Computed values

Task: estimate the r2SCAN+rVV10 result for borane-ammonia complex in #36.
Answer: single-axis rms displacement u$_{rms}$ (N, 0 K) 0.084 Å, single-axis rms displacement u$_{rms}$ (H, 0 K) 0.163 Å and single-axis rms displacement u$_{rms}$ (B, 0 K) 0.085 Å